1. α-Al2O3, Hf-for-Al substitution neighboring a Mg-for-Al substitution, charge -1, spin 1/2, about C3 symmetry, nucleus: Al with 6 O at 1.82 to 2.00 Å, 2.9 Å from the atom with the most spin, mean of 3 alike: DD-PBE0 on HSE06 geometries (remark: the isotropic part lacks core polarization) a_iso(²⁷Al) 11.4 MHz, ²⁷Al anisotropic hyperfine constant b (A∥ = a + 2b) 0.49 MHz
2. wurtzite AlN in P63mc, S on N's site next to Ti on Al's site, charge +1, spin 1/2, about Cs symmetry, nucleus: Al with 3 N at 1.85 to 1.86 Å and 1 S at 2.21 Å, 3.79 Å from the atom with the most spin, mean of 2 alike: r²SCAN on HSE06 geometries (remark: the isotropic part lacks core polarization) a_iso(²⁷Al) 12.9 MHz, ²⁷Al anisotropic hyperfine constant b (A∥ = a + 2b) 1.47 MHz